Computed values

When barium borate (BaB2O4) in R3c, rhombohedral is calculated with r2SCAN (remark: without LO-TO splitting), the highest-frequency Γ mode without LO–TO splitting is 1549 cm^-1.
When Pd2AuIn4 in C2/m is calculated with SevenNet-l3i5 (machine-learned potential) (remark: without LO-TO splitting), the highest-frequency Γ mode without LO–TO splitting is 154 cm^-1.